Crystal	Symmetry	System	Functional	Remark	Result
c-In2O3	-	substitutional Sb impurity at the In site (Sb_In), In(S6) site, q = +2, without phonon-carrier scattering	r2SCAN + T-matrix and Boltzmann transport	this method missed its lab check on dopants that give free carriers; the defect's scattering is probably a little low	lattice thermal conductivity (LTC) with 1 × 10^17 defects/cm^3 at T = 300 K 13.4 W/mK; phonon thermal conductivity at 300 K and a defect density of 1 × 10¹⁸ cm⁻³ 13.4 W/mK; phononic thermal conductivity at 300 K with 1 × 10¹⁹ defects per cubic centimetre 13.4 W/mK; κL at 300 K with 1 × 10²⁰ defects/cm³ 12.8 W/mK; lattice thermal conductivity at 300 K for a defect concentration of 1 × 10²¹ cm⁻³ 10.2 W/mK
β-Si3N4	-	substitutional Ta impurity at the Si site (Ta_Si), defect charge +1, concentration 1e20 cm⁻³, carrier-phonon scattering not included	PBEsol (partly with r2SCAN force constants) + T-matrix and Boltzmann transport	the same calculation in r2SCAN missed its lab check on dopants that give free carriers; the defect's scattering is probably a little low; this method makes the pure crystal's conductivity far too high	κL (⊥ c, 300 K) 38.5 W/mK; κL ∥ c at 300 K 75.3 W/mK
3C-SiC	F-43m	interstitial Ta, charge +3, no free-carrier scattering, 1e20 defects/cm³	HSE06 (partly with r2SCAN force constants) + T-matrix and Boltzmann transport	the same calculation in r2SCAN missed its lab check on dopants that give free carriers; the defect's scattering is probably a little low; may not be converged in the phonon mesh; from a small supercell, whose images affect the defect strongly; rough, as a distortion around the defect is nearly unstable	lattice thermal conductivity (T = 300 K, boundary mean free path Λb = 20 nm) 25.1 W/mK; lattice thermal conductivity (T = 300 K, boundary mean free path Λb = 100 nm) 44.8 W/mK; lattice thermal conductivity (T = 300 K, boundary mean free path Λb = 1000 nm) 60.1 W/mK
w-AlN	-	substitutional Fe impurity at the Al site (Fe_Al), uncharged, 5 unpaired electrons per defect, mean over crystal directions	PBEsol (partly with r2SCAN force constants) + T-matrix and Boltzmann transport	the same calculation in r2SCAN missed its lab check; leaves out scattering by the defect's spin or reorientation	lattice thermal conductivity (LTC) with 1 × 10^17 defects/cm^3 at T = 300 K 312 W/mK; phonon thermal conductivity at 300 K and a defect density of 1 × 10¹⁸ cm⁻³ 308 W/mK; phononic thermal conductivity at 300 K with 1 × 10¹⁹ defects per cubic centimetre 279 W/mK; κL at 300 K with 1 × 10²⁰ defects/cm³ 178 W/mK; lattice thermal conductivity at 300 K for a defect concentration of 1 × 10²¹ cm⁻³ 72.8 W/mK
zincblende AlAs	F-43m, No. 216	substitutional C impurity at the Al site (C_Al), defect charge +1, concentration 1e20 cm⁻³, carrier-phonon scattering not included	r2SCAN + T-matrix and Boltzmann transport	this method missed its lab check on dopants that give free carriers; the defect's scattering is probably a little low	lattice thermal conductivity (T = 300 K, boundary mean free path Λb = 20 nm) 6.94 W/mK; lattice thermal conductivity (T = 300 K, boundary mean free path Λb = 100 nm) 15.4 W/mK; lattice thermal conductivity (T = 300 K, boundary mean free path Λb = 1000 nm) 31.8 W/mK
wurtzite GaN	P6_3mc, No. 186	substitutional Mo impurity at the Ga site (Mo_Ga), defect charge +3, concentration 1e20 cm⁻³, carrier-phonon scattering not included	r2SCAN + T-matrix and Boltzmann transport	this method missed its lab check on dopants that give free carriers; the defect's scattering is probably a little low	κL (⊥ c, 300 K) 128 W/mK; κL ∥ c at 300 K 116 W/mK
C	Fd-3m	Mg on C's site, charge +1, 3 unpaired electrons, no free-carrier scattering	r2SCAN + T-matrix and Boltzmann transport	this method missed its lab check on dopants that give free carriers; leaves out scattering by the defect's spin or reorientation; rough, as it's largely extrapolated to long waves	lattice thermal conductivity at 300 K for a defect concentration of 1 × 10²¹ cm⁻³ 186 W/mK
BN	F-43m	Ru on B's site, charge +1, no free-carrier scattering, 1e20 defects/cm³	PBEsol (partly with r2SCAN force constants) + T-matrix and Boltzmann transport	the same calculation in r2SCAN missed its lab check on dopants that give free carriers; the defect's scattering is probably a little low; from a small supercell, whose images affect the defect strongly	LTC at 300 K with the defect modelled solely by changes in interatomic force constants 453 W/mK
zincblende InP	F-43m, No. 216	substitutional La impurity at the In site (La_In), neutral charge state	r2SCAN + T-matrix and Boltzmann transport	this method missed its lab check	lattice thermal conductivity (LTC) with 1 × 10^17 defects/cm^3 at T = 300 K 62.9 W/mK; phonon thermal conductivity at 300 K and a defect density of 1 × 10¹⁸ cm⁻³ 55.7 W/mK; phononic thermal conductivity at 300 K with 1 × 10¹⁹ defects per cubic centimetre 38.5 W/mK; κL at 300 K with 1 × 10²⁰ defects/cm³ 20.6 W/mK; lattice thermal conductivity at 300 K for a defect concentration of 1 × 10²¹ cm⁻³ 8.50 W/mK
α-Al2O3	-	substitutional Ni impurity at the Al site (Ni_Al), defect charge +1, concentration 1e20 cm⁻³, carrier-phonon scattering not included	HSE06 (partly with r2SCAN force constants) + T-matrix and Boltzmann transport	the same calculation in r2SCAN missed its lab check on dopants that give free carriers; the defect's scattering is probably a little low	κL (⊥ c, 300 K) 33.6 W/mK; κL ∥ c at 300 K 35.2 W/mK
diamond cubic Si	Fd-3m	Au on Si's site, charge +1, no free-carrier scattering, 1e20 defects/cm³	PBEsol (partly with r2SCAN force constants) + T-matrix and Boltzmann transport	the same calculation in r2SCAN missed its lab check on dopants that give free carriers; rough, as its electronic state depends on the k-points; the force constants are rough; sensitive to a small gap between the defect's levels	lattice thermal conductivity (T = 300 K, boundary mean free path Λb = 20 nm) 10.1 W/mK; lattice thermal conductivity (T = 300 K, boundary mean free path Λb = 100 nm) 16.1 W/mK; lattice thermal conductivity (T = 300 K, boundary mean free path Λb = 1000 nm) 19.8 W/mK
zincblende BP	-	substitutional As impurity at the B site (As_B), neutral defects at 1e20 cm⁻³	r2SCAN + T-matrix and Boltzmann transport	this method missed its lab check; rough, as its electronic state depends on the k-points	lattice thermal conductivity (T = 300 K, boundary mean free path Λb = 20 nm) 25.5 W/mK; lattice thermal conductivity (T = 300 K, boundary mean free path Λb = 100 nm) 52.5 W/mK; lattice thermal conductivity (T = 300 K, boundary mean free path Λb = 1000 nm) 79.5 W/mK